First-principles data

Crystal & Symmetry & System & Method & Result \\
\hline
Zr2Ni3Sn2 & R3m & (11-20) face, film thickness 8.7 Å & HSE & theoretical band gap 0.0 eV \\
SnSi3C2Ge2 & Pm & neutral Si vacancy (site 6 of 6), 32 atoms per supercell & HSE & density of states within about 0.4 eV of the Fermi energy 0.107 states/eV per atom \\
HfZrGe2 & R-3m & - & r²SCAN & a 3.852 Å; cell parameter along the c axis 18.83 Å \\
Cs2NH5 & Cm & - & HSE & smallest interatomic separation 1.022 Å \\
LaYbO3 & Pnma & (100) face, film thickness 12.0 Å & GGA-PBEsol & surface energy per unit area 1.0 J m⁻² \\
HgCr2Se4 & Fd-3m & neutral Se vacancy, 28-atom cell, μi = μi(pure element) & r²SCAN & defect formation enthalpy ΔHf 1.9 eV \\
Sr2Pd2Bi3 & C2/m & (100) face, film thickness 15.9 Å & PET-MAD-S 1.6 (machine-learned potential) & surface energy per unit area 0.4 J m⁻² \\
Ni5Cu3In4 & P3m1 & Cu-site Au (next to 5 In and 9 Ni), substitution level 1/9 & r²SCAN & density of states within about 0.4 eV of the Fermi energy 0.542 states/eV per atom \\
Cs2PbGeSb2 & Cm & - & r²SCAN & electron effective mass m* 0.97 m0 \\
Cs6Fe2O5 & Cm & - & r²SCAN & a 7.482 Å; unit cell dimension b 12.27 Å; cell parameter along the c axis 7.353 Å \\
Ni3In4 & C2/m & - & r²SCAN & smallest interatomic separation 2.581 Å \\
Ca2Pd6Sb & C2/m & (100) surface, 9.5 Å film & r²SCAN & surface energy per unit area 1.2 J m⁻² \\
AgCu2 & P-3m1 & - & r²SCAN & density of states within about 0.4 eV of the Fermi energy 0.285 states/eV per atom \\
Y5AsSb4 & I4/mmm & (100) surface, 6.4 Å film & GGA-PBEsol & work function φ 3.9 eV \\
Zr2Sn & I4/mcm & neutral Sn vacancy, 24 atoms per supercell & r²SCAN & mean outward relaxation of the nearest neighbours around the defect -0.046 Å; maximum displacement of a host atom from its unrelaxed position 0.113 Å \\
CeTeCl & - & (001)-oriented film, roughly 8 Å in thickness, outermost Te sites occupied by Se & HSE12s & maximum local spin moment 0.993 μ_B \\